Simulation summary

| Formula | Space group | System | Theory | Remark | Result |
|---|---|---|---|---|---|
| Si dangling bond back-bonded to three Si atoms near the HfO2/Si(001) interface | - | 0.7 Å into the Si from interface 2, the lower (001) face of Si against HfO2, total charge 0, reaction: Si-Cl + H2O → Si-OH + HCl | HISS | one path at one site in one model; an end point may not be fully relaxed; the path dips below its end; not checked against measurements | product-state energy referenced to the isolated neutral passivated defect and gaseous H2O 0.24 eV |
| InP | - | (H_i–Cd_In) defect complex, charge 0, atom: P with 1 Cd at 2.48 Å and 3 In at 2.54 to 2.55 Å, 2.5 Å from the defect | PBEsol ΔSCF on r2SCAN geometries | such values missed their lab check, which had only other elements; one k-point can split like atoms by about 0.3 eV | ΔBE(P 2p) vs. defect-free bulk -0.13 eV |
| reaction Rh(EtCp)(cod)* + O* → Rh(cyclo[CH2CH2CHCHCH2CHCHCH])(EtCp)* + OH* on Rh(111) precovered with 7.6 O per nm² | - | 1.57 nm² cell, cod: 1,5-cyclooctadiene | r2SCAN+rVV10//rev-vdW-DF2 | the same calculation in rev-vdW-DF2 missed its lab check on clean surfaces' barriers; includes a transfer of charge that depends on the cell, and is probably overstated; the layer has a lower arrangement that the search missed; the layer rearranges into a higher form than its reference, and a lower one may exist; the search may have missed a lower arrangement of the layer; the slab's lower magnetic state isn't used | activation barrier from reactants adsorbed at infinite separation 0.91 eV |
| clean Cu(111) surface | - | C atom (bonded to 3 H and N; one of 6 alike) of intact adsorbed As(NMe2)3, adsorption density 1.14 nm⁻² | r2SCAN ΔSCF on r2SCAN+rVV10 geometries | its lab check passed, but had no case like this; the hole is probably overscreened in this small cell | C 1s BE (vs. EF, one-point calibration to experiment) 285.79 eV |
| reaction SiH3N(CH3)2* → N(CH3)2* + SiH3* on Si-terminated C54-TiSi2(111) precovered with 3.7 N(CH3)2 per nm² | - | in-plane cell area 1.36 nm² | RPBE//rev-vdW-DF2 | the layer rearranges into a higher form than its reference, and a lower one may exist; the barrier may be far too high, as the top wasn't joined to the reactant; no saddle, as the path falls straight to the products | Ea,app along the proposed path (gas-phase reactant as reference) 2.15 eV |
| decomposition step of surface-bound cyclic C(CH2CH3)(SiH2)CHCHCHCH to cyclic C(CH2CH3)(SiH)CHCHCHCH plus adsorbed H on Co/Si-terminated CoSi2(110) | - | - | RPBE//rev-vdW-DF2 | no saddle was found on the path | energy of the highest point on the proposed path relative to the adsorbed reactant 0.16 eV |
| interstitial O at the Σ5 (310)[001] symmetric tilt grain boundary in θ-CuAl2 | - | one solute atom per 0.91 nm² | r²SCAN | not checked against measurements; the fracture surfaces are metastable | Rice-Wang embrittlement energy per solute atom, signed negative for embrittlers and positive for cohesion enhancers, solute at its lowest-energy site on either fracture surface -0.36 eV; areal change in separation energy caused by the solute, for the most favorable site on either fracture surface -0.06 J/m^2; segregation energy at the free surface for the solute in its preferred site on either fracture surface, zero at an interstitial site in bulk CuAl2 (negative = segregates) -0.54 eV |
| hydrolytic Ge–O scission in aqueous acid (H3O⁺) of the GeF3-OSiH3 cluster representing the oxide of SiGe | - | associative pathway, 3 additional explicit waters, etchant concentration 1 mol/L | ωB97M-V/SMD//B3LYP-D4 | this method missed its lab check; the change with temperature is unreliable | Δ‡G at 80 °C (greatest increase from the reactants or any preceding local minimum) 54.6 kJ/mol; log10 of the Eyring rate constant per bond (s⁻¹) at 80 °C and 1 M etchant 4.8; Δ‡G at 160 °C (greatest increase from the reactants or any preceding local minimum) 72.5 kJ/mol; log10 of the Eyring rate constant per bond (s⁻¹) at 160 °C and 1 M etchant 4.2 |
| GaN | P63mc | F on N's site at the threading mixed (a+c) dislocation, Burgers vector 1/3⟨11-23⟩, line along [0001], glide plane (1-100), lowest core structure found, one defect per 10.4 Å of line | HSE06 on r2SCAN geometries | the same calculation in r2SCAN missed its lab check in Si; may not be converged with the cell's size; the clean core glided as it trapped holes | binding energy to the dislocation (positive = attractive) at a Fermi level 1 eV above the VBM 2.62 eV; binding energy to the dislocation (positive = attractive) at a Fermi level 2.79 eV above the VBM 4.60 eV |
| zinc-blende GaP | F-43m | Cd on Ga's site, in its lowest form at each charge | HSE06 | not checked against measurements | diagonal component of the isotropic elastic dipole tensor, P11 = P22 = P33 (charge state -1, EF at VBM, positive for lattice expansion) 4.8 eV |
| amorphous-phase ZrO2 | - | reaction Zr-O + HBr → Zr-Br + H-O of one molecule with one Zr-O bond, post-reaction configuration for one typical 2.18 Å bond, original first shell of the attacked Zr: 7 O, of the leaving O: 3 Zr at 102° and 103° to the bond | r2SCAN+rVV10 | a learned potential made the glass; other bonds change too; the attacked bond doesn't fully break | d(Zr–O) between the attacked and leaving atoms 2.34 Å; Zr–Br distance (attacked atom to the molecule's Br) 2.97 Å; separation of the migrating hydrogen from the molecule-derived bromine 4.24 Å; distance between the leaving-group oxygen and the transferring hydrogen 0.97 Å |
| clean β-Ga2O3(010) surface | - | N atom (in C2H6N; bonded to 2 C, and to 2 Ga of the surface) of the adsorbed product of the step Hf(NMe2)4 → Hf(NMe2)3* + NMe2*, adsorption density 0.73 nm⁻² | PBEsol ΔSCF on r2SCAN+rVV10 geometries | its lab check passed, but had no case like this; the surface is metastable, as it has a lower form; the product may have lower forms | N 1s core ionization energy (relative to the vacuum level of the surface with no adsorbate, calibrated using one experimental peak) 405.04 eV |